Simulation summary

## fcc Ir symmetric tilt Σ5 (210)/[001] GB with Ag solute, substituting for Ir 2.8 Å from the boundary plane, one solute atom per 0.83 nm²
r2SCAN results
remark: this method missed its lab check
segregation energy from substitutional solution in bulk iridium (negative when the solute is bound): -0.11 eV